First-principles data

Compound & Symmetry & Functional & ⟨ε_2^inter⟩ (800–2500 nm) \\
\hline
Ga5Rh4Mn & P4/mmm, #123 & DFT (r2SCAN) & 34 \\